Computed values

crystal	symmetry	theory	remark	formation energy [eV/atom]
Sc2RuNi	Fm-3m	RPA@r2SCAN	-	-0.57
PbHg2ZnTe4	P3m1	DFT (r2SCAN)	-	-0.27
tetragonal In5AlAs6	P-4m2	optB86b-vdW	doubtful: it includes the strain energy of another functional's geometry	-0.22
Ba2MnO2Cl2	I4/mmm	DFT (r2SCAN)	not the ground state; doubtful: it includes the strain energy of another functional's geometry	-2.65
rhombohedral SrMgPdZn	R3m	AM05	-	-0.37
monoclinic Rb2NaInBr4	P2/m	DFT (LDA)	-	-1.62
HfTi5C3	P31m	TPSS	doubtful: it includes the strain energy of another functional's geometry	-0.68
orthorhombic Al2In	Pmmn	r2SCAN+rVV10	doubtful: it includes the strain energy of another functional's geometry	0.16
D019 MoRh3	-	hybrid DFT (HSE06)	-	-0.31
wurtzite BeSe	-	HSE06+D3(BJ)	doubtful: it includes the strain energy of another functional's geometry	-0.92
trigonal CaScCu2Pb2	P-3m1	PET-OMat-S (machine-learned potential)	-	-0.30
orthorhombic SnSi5	Imm2	LAK	doubtful: it includes the strain energy of another functional's geometry	0.10
trigonal InGeO3	P-31m	DFT (LDA)	-	-1.74
tetragonal KAu2P2	I4/mmm	r2SCAN+SOC	-	-0.19
ZnHgSSe	Cc	DFT (PBEsol)	-	-0.47
rhombohedral In3Al2P3As2	R3m	PET-OMat-S (machine-learned potential)	-	-0.33